DFT results

With LAK on r²SCAN geometries, we obtain for an H atom (neighbours In at 1.68 Å (which has 3 O); nearest O at 2.36 and 2.58 Å) at an O vacancy holding one H (charge 0; as H on metal; the missing O was bonded to 2 In and 1 Zn; nearest metals In at 1.9 Å, In at 2.3 Å, Zn at 2.4 Å, In at 3.2 Å and Zn at 3.3 Å) in low-density amorphous InGaZnO4 (5.53 g/cm³) (remark: a learned potential made the glass; this form is never the stable one in HSE06) a s-orbital spin population in the atom's PAW sphere of 0.021 electrons.